crystal & case & method & remark & molecular desorption activation energy from the local Arrhenius slope at 250 °C [eV] & log10(k$_{des}$/s⁻¹) for molecular desorption at 150 °C & log10(k$_{des}$/s⁻¹) for molecular desorption at 250 °C & log10(k$_{des}$/s⁻¹) for molecular desorption at 350 °C \\
\hline
amorphous SiO2 with 4.1 OH per nm² & bis(ethylcyclopentadienyl)ruthenium adsorbed on a full inhibitor layer of phenol (bound by phenol + OH* → C6H5O* + H2O; 4.1 per nm²), 1.45 nm² cell & transition-state theory on HSE06-D3(BJ)//r2SCAN+rVV10 & not checked against measurements; one patch of a glass that a learned potential made; the slab has a lower form; with estimated vibrations & 0.83 & 8.4 & 10.3 & 11.5 \\